| crystal | system | functional | remark | result |
|---|---|---|---|---|
| OH-covered wurtzite ZnO(0001) with 5.6 bridging OH groups per nm² | reaction O-H* + In(acac)3 → O-In(acac)2* + Hacac (first ligand exchange), A = 1.08 nm² per surface cell | r2SCAN+rVV10 | crowded by its periodic images; the polar slab has an unscreened field | QTAIM (Bader) charge of the reacting H atom at the transition state 0.65 e; QTAIM (Bader) charge of the reacting In atom at the transition state 2.02 e |
| diamond (110) face with all other surface sites capped by H atoms | reaction Br* + H* → HBr(g) (recombinative desorption) at two bonded surface atoms (C-Br and C-H), A = 1.07 nm² per surface cell | r2SCAN+rVV10 | the saddle covers only part of the step; the saddle may be that of another motion; the surface rearranged as it relaxed | QTAIM (Bader) charge of the reacting H atom at the transition state 0.20 e; QTAIM (Bader) charge of the reacting Br atom at the transition state -0.31 e |